the gas-phase silylation Mo(CH2CHCH2)Cp(CO)2 + SiHCl3 → Mo(SiCl3)Cp(CO)2 + CH3CHCH2; ωB97M-V//ωB97X-D3(BJ) (remark: not checked against measurements; DFT didn't confirm the whole path; part of the path wasn't followed, so the barrier may be higher); transition-state enthalpy at 298 K (relative to the separated reactants, singlet path) 74.0 kJ/mol
monoclinic HfO2 (space group P21/c), Sc on Hf's site next to Sn on Hf's site, charge -1; r2SCAN (remark: such values missed their lab check); initial-state O 1s binding-energy shift from the perfect crystal (one atom 0.9 Å from the defect's centre) -0.12 eV; initial-state O 1s binding-energy shift from the perfect crystal (one atom 2.2 Å from the defect's centre, the lower in value of 2 sorts there) -0.44 eV; initial-state O 1s binding-energy shift from the perfect crystal (one atom 2.2 Å from the defect's centre, the higher in value of 2 sorts there) -0.07 eV; initial-state O 1s binding-energy shift from the perfect crystal (one atom 2.4 Å from the defect's centre) -0.40 eV; initial-state O 1s binding-energy shift from the perfect crystal (one atom 2.8 Å from the defect's centre, the lower in value of 2 sorts there) -0.45 eV; initial-state O 1s binding-energy shift from the perfect crystal (one atom 2.8 Å from the defect's centre, the higher in value of 2 sorts there) -0.07 eV
zinc blende polymorph of GaN with an anion-site P fraction of 4.17%, Ga48P2N46 supercell, zero stress; PBEsol (remark: not checked against measurements); energy relative to the wurtzite phase 11.8 meV per formula unit
borophosphosilicate glass with three B and two P to 14 Si (modelled as Si28B6P4O75), reaction P-O + HBr → P-Br + H-O of one molecule with one P-O bond, at one 1.58 Å bond picked as typical, with the attacked P bonded to 4 O, and the leaving O to 1 B and 1 P at an angle of 140° to the bond; transition-state theory on r2SCAN+rVV10 (remark: not checked against measurements; the glass is a bond-switching model; the highest of 2 saddles; no tunnelling or back reaction); log10 of the prefactor in s⁻¹ (including the zero-point term, 25 °C) 12.4; log10 of the prefactor in s⁻¹ (including the zero-point term, 400 °C) 12.6; log10 of the prefactor in s⁻¹ (including the zero-point term, 900 °C) 12.6
polar orthorhombic (Pca21) HfO2 with Ce on 6.25% of the cation sites, (001) film at +1% biaxial strain, one quasi-random Hf30Ce2O64 cell, uniform polarization reversal with oxygen crossing the cation planes, through Pbcm; PBEsol (remark: the same calculation in r2SCAN+rVV10 missed its lab check; real films switch at far lower fields); intrinsic coercive field from the path's steepest slope (forward) 16.9 MV/cm; intrinsic coercive field from the path's steepest slope (backward) 16.9 MV/cm
non-crystalline In-Zn oxide of metal composition In:Zn = 1:2, O atom (bonded to 3 In and 1 Zn at 2.02 to 2.30 Å), undefected host, quenched structure no. 3; r2SCAN (remark: such values missed their lab check; a learned potential made the glass); quadrupole coupling C_Q of ¹⁷O 3.00 MHz; field-gradient asymmetry η 0.66
Ga2O3 in the amorphous state, O atom (bonded to 3 Ga; 3.46 Å from the defect) (the higher in coupling of 2 such) at interstitial H (charge +1; as a hydroxyl; nearest metals Ga at 2.3 Å, Ga at 2.3 Å, Ga at 2.5 Å, Ga at 2.5 Å and Ga at 3.1 Å); r2SCAN (remark: such values missed their lab check; a learned potential made the glass); quadrupole coupling C_Q of ¹⁷O 6.74 MHz; field-gradient asymmetry η 0.33
tetragonal (P42/nmc) Hf0.5Zr0.5O2 with Ti on 12.5% of the cation sites, clamped to the polar phase's (111) plane at +2% biaxial strain, in its own lowest orientation, one quasi-random Hf14Zr14Ti4O64 cell; HSE06 on r2SCAN+rVV10 geometries (remark: not checked against measurements; the tetragonal cell is distorted, and is tetragonal only on average); highest filled level relative to the polar Pca21 film's (aligned at the anions) -0.03 eV; lowest empty level relative to the polar Pca21 film's (aligned at the anions) 0.09 eV
aqueous [Ce(SO4)(H2O)7]²⁺, tricapped trigonal prismatic, singlet, ligand bound by 2 sulfuryl O; ligand, in any protonation state: sulfate; B3LYP-D4/C-PCM with no outer waters; O-H bond length of the most positive H 0.972 Å; zero-point energy 494.8 kJ/mol; coordination number of Ce 9
amorphous InGaZnO4 (cooled at 270 K/ps), O atom (neighbours Ga at 1.99 Å (which has 5 O), In at 2.06 Å (4 O), In at 2.07 Å (5 O); 3.16 Å from the defect) at an O vacancy (charge 0; the missing O was bonded to 2 In, 1 Ga and 1 Zn; nearest metals Zn at 1.8 Å, In at 1.9 Å, In at 2.7 Å, Ga at 3.3 Å and Ga at 3.5 Å); LAK with a full core hole on r2SCAN geometries (remark: such values missed their lab check; a learned potential made the glass; includes a lasting rearrangement of the glass); shift of the onset of the O K-edge absorption (relative to the same atom without the defect) -0.58 eV; shift of the centroid of the O K-edge absorption (relative to the same atom without the defect) 0.15 eV
otherwise H-terminated diamond (110) surface, reaction H(g) + F* → HF(g) (abstraction by a radical) at a surface C atom, neighbouring C atom carrying H, lateral cell area 1.07 nm²; r2SCAN+rVV10 (remark: this method missed its lab check on barriers); activation barrier (from the adsorbed state) 0.65 eV; transition-state energy (relative to the separated reactants) 0.57 eV; reverse barrier (from the adsorbed products) 1.83 eV; overall barrier (largest rise from any state to a later one, desorption included) 0.65 eV
β-ZrF4(100) slab, reaction Zr* + 4 F* + 2 Hacnac(g) → Zr vacancy + ZrF2(acnac)2(g) + 2 HF(g) (acnac = 4-iminopent-2-en-2-olate) at a top Zr atom (originally bonded to 6 F), 1.54 nm² supercell; r2SCAN+rVV10 (remark: this method missed its lab check on which materials etch); overall reaction energy per atom removed 3.37 eV
a shorted capacitor of polar (Pca21) ZrO2 (001) between W(110) electrodes, 8 cation planes thick, bcc W strained to fit the film, abrupt single-domain model, polarization counted from cubic fluorite, with 1 O added for each outermost cation at its top interface, polarized toward the top interface, planes counted from the interface that the polarization points away from; r2SCAN+rVV10 (remark: not checked against measurements); out-of-plane polar cation-anion offset in cation plane 2 0.25 Å; out-of-plane polar cation-anion offset in cation plane 3 0.27 Å; out-of-plane polar cation-anion offset in cation plane 4 0.27 Å; out-of-plane polar cation-anion offset in cation plane 5 0.27 Å; out-of-plane polar cation-anion offset in cation plane 6 0.27 Å; out-of-plane polar cation-anion offset in cation plane 7 0.26 Å
isolated Co_ad on Al(111) (biaxial tension, ε = 1.5%); r2SCAN+rVV10 (remark: this method missed its lab check on metal adatoms; the adatom is metastable, as it's lower once it enters or rearranges the surface; functionals disagree on its spin); adsorption energy from the free atom (negative if bound) -3.230 eV
tausonite (STO), point defect Ce(Ti); r2SCAN (remark: this charge state isn't settled); distance from the Ce atom to its nearest neighbour, O (charge +2) 2.10 Å; displacement of the Ce atom from the lattice site (charge +2) 0.21 Å
orthorhombic IrSi (iridium monosilicide) (space group Pnma), point defect Zr(Si), chemical potentials bounded by the elemental phases or spontaneous vacancy formation, competing compounds not considered; RPBE on r2SCAN geometries (remark: not checked against measurements); solution energy (Ir-rich, Zr from bulk Zr) -0.55 eV; solution energy (Si-rich, Zr from bulk Zr) 0.78 eV
pristine iridium (111) substrate, C atom (bonded to 3 H and N; one of 4 alike) of intact adsorbed Hf(NEtMe)4, adsorbed at an areal density of 0.63/nm²; PBEsol ΔSCF on r2SCAN+rVV10 geometries (remark: its lab check passed, but had no case like this); core-level C 1s binding energy (from the Fermi level, calibrated to one measured line) 284.50 eV
N on O's site near the interface of amorphous SiO2 on amorphous InGaZnO4 (model 2), 1.5 Å into the a-InGaZnO4 from interface 1; HISS (remark: one site in one model; a metastable level in HSE06; the defect moves or rebonds away from this site; an unsure charge correction; the same calculation in HSE06 missed its lab check); transition level above valence band of amorphous InGaZnO4 (+3/+2) 2.52 eV
aqueous Si(GeH3)(OH)2-GeH3 + OH⁻ reaction (Si–Ge cleavage, SiGe cluster model), plus 4 explicit H2O, etchant conc. 1 M, proceeding associatively; PBE0-D3(BJ)/SMD//B3LYP-D4 (remark: this method missed its lab check; ωB97M-V's barriers for Ge and SiGe are far above those from measured etch rates); Gibbs energy barrier at 25 °C (largest rise from the reactants or any minimum reached first) 62.1 kJ/mol; log10 of the Eyring rate per bond in s⁻¹ (25 °C, 1 mol/L of etchant) 1.9
zincblende silicon carbide, point defect Mn(i), q = +1, no scattering by free electrons or holes; HSE06 (partly with r2SCAN force constants) + T-matrix and Boltzmann transport (remark: the same calculation in r2SCAN missed its lab check on dopants that give free carriers; the defect's scattering is probably a little low; may not be converged in the phonon mesh); threshold defect concentration (lowering the lattice thermal conductivity at 300 K by 10%) 7.1e+18 cm⁻³; threshold defect concentration (lowering the lattice thermal conductivity at 300 K by 50%) 1e+20 cm⁻³
amorphous Ga-Zn oxide (Ga:Zn = 1:1), O atom (bonded to 2 Ga and 1 Zn; 3.38 Å from the defect) at an O vacancy (charge +2; the missing O was bonded to 1 Ga and 3 Zn; nearest metals Ga at 2.1 Å, Zn at 2.2 Å, Zn at 2.3 Å, Zn at 2.4 Å and Zn at 3.7 Å); LAK on r2SCAN geometries (remark: such values missed their lab check; a learned potential made the glass); quadrupole coupling C_Q of ¹⁷O 4.70 MHz
non-crystalline In-Ga oxide of metal composition In:Ga = 1:5, Ga atom (bonded to 4 O; 3.71 Å from the defect) at an O vacancy (charge +2; the missing O was bonded to 1 In and 2 Ga; nearest metals Ga at 1.9 Å, In at 2.2 Å, Ga at 2.3 Å, Ga at 3.2 Å and Ga at 3.3 Å); LAK on r2SCAN geometries (remark: such values missed their lab check; a learned potential made the glass); quadrupole coupling C_Q of ⁷¹Ga -22.3 MHz
gas-phase proton-transfer reaction RuOF4 + HI → RuOF3I + HF; CCSD(T)//ωB97X-D3(BJ) (remark: the same calculation in ωB97M-V missed its lab check on activation energies; part of the path wasn't followed, so the barrier may be higher; its basis overbinds saddles with such heavy atoms, so the barrier is probably too low); activation enthalpy at 298 K (from separated reactants, singlet path) 32.3 kJ/mol
amorphous multicomponent oxide with In, Ga and Zn cations in a mole ratio of 4:2:3, O atom (bonded to 1 In, 1 Ga and 1 Zn; 3.92 Å from the defect) at an O vacancy holding two H (charge 0; as two H on metals; the missing O was bonded to 1 In, 1 Ga and 2 Zn; nearest metals Ga at 1.6 Å, Zn at 1.9 Å, In at 2.5 Å, Zn at 2.7 Å and Zn at 3.4 Å); r2SCAN (remark: not checked against measurements; a learned potential made the glass; with the core hole its sign may differ); initial-state O 1s binding-energy shift (relative to its element's mean in the defect-free film) -0.18 eV; initial-state O 1s binding-energy shift (relative to the same atom without the defect) -0.09 eV